Calculated properties

thermal ALD of Ru on Ru(0001) with an Ru(hfac)2(CO)₂ half-cycle followed by a HCHO half-cycle, doses: 10 Pa for 2 s then 100 Pa for 10 s, with 5 s purges, hfac: hexafluoroacetylacetonate by a mean-field microkinetic model on optB88-vdW//rev-vdW-DF2 (worse than guessing on published processes) (remark: this model missed its lab check; the model has no sink for the precursor's carbon, so any that stays limits growth; no growth of Ru, with solid C favoured; that may be false, as this functional puts deposition too far uphill) => net Ru growth per cycle (100 °C) 0.00 atoms/nm², net Ru growth per cycle (200 °C) 0.00 atoms/nm², net Ru growth per cycle (300 °C) 0.041 atoms/nm², net Ru growth per cycle (400 °C) 0.089 atoms/nm²